Task: estimate the r²SCAN-D4//ωB97X-D3(BJ) result for gaseous Hf(SiH3)(OMe)3 (name: trimethoxo(silyl)hafnium) (remark: not checked against measurements; the ion is at best metastable).
Answer: anion vertical detachment energy 1.01 eV

Task: estimate the ωB97M-V//ωB97X-D3(BJ) result for gaseous CrBr4 (name: chromium tetrabromide) (remark: not checked against measurements; unsure, as CCSD(T) disagrees; spin-contaminated).
Answer: anion vertical detachment energy 4.90 eV

Q: What does r²SCAN-D4//ωB97X-D3(BJ) give for gaseous ZnEt2(NH3) (name: amminediethylzinc) (remark: not checked against measurements; more diffuse functions might bind the anion more; the ion is at best metastable)?
A: The vertical photodetachment energy of the anion (loosely associated fragments) is 0.35 eV.

Q: What does r²SCAN-D4//ωB97X-D3(BJ) give for gaseous Ru(tBu-dad) (name: (1,4-di-tert-butyl-1,4-diazabutadiene)ruthenium) (remark: not checked against measurements)?
A: The anion vertical detachment energy is 0.54 eV.